DFT results

TiVW2 (Immm) | r2SCAN meta-GGA | mean Bader basin volume (Ti): 10.3 Å³ | mean Bader basin volume (V): 12.1 Å³ | mean Bader basin volume (W): 19.6 Å³
CsNiRhBr6 (P312) | r²SCAN+U+rVV10 | mean Bader basin volume (Cs): 39.3 Å³ | mean Bader basin volume (Ni): 11.1 Å³ | mean Bader basin volume (Rh): 14.5 Å³ | mean Bader basin volume (Br): 33.6 Å³
Cs3NaPu2I9 (C2/m) | r²SCAN+U | mean Bader basin volume (Cs): 47.1 Å³ | mean Bader basin volume (Na): 9.8 Å³ | mean Bader basin volume (Pu): 24.0 Å³ | mean Bader basin volume (I): 58.0 Å³
LaAu2InGe (P4/nmm) | r2SCAN meta-GGA | mean Bader basin volume (La): 22.9 Å³ | mean Bader basin volume (Au): 24.9 Å³ | mean Bader basin volume (In): 21.1 Å³ | mean Bader basin volume (Ge): 17.8 Å³
In2GaSn3 (C2/m) | r2SCAN meta-GGA | mean Bader basin volume (In): 26.2 Å³ | mean Bader basin volume (Ga): 20.7 Å³ | mean Bader basin volume (Sn): 28.8 Å³
ZrCoPdAl (F-43m) | r2SCAN meta-GGA | mean Bader basin volume (Zr): 13.1 Å³ | mean Bader basin volume (Co): 16.7 Å³ | mean Bader basin volume (Pd): 22.2 Å³ | mean Bader basin volume (Al): 10.3 Å³
Ca2IrCuAl4 (Amm2) | r2SCAN meta-GGA | mean Bader basin volume (Ca): 14.2 Å³ | mean Bader basin volume (Ir): 39.8 Å³ | mean Bader basin volume (Cu): 27.7 Å³ | mean Bader basin volume (Al): 15.0 Å³
Ca2NbN3 (C2/c) | r2SCAN meta-GGA | mean Bader basin volume (Ca): 11.7 Å³ | mean Bader basin volume (Nb): 11.3 Å³ | mean Bader basin volume (N): 15.8 Å³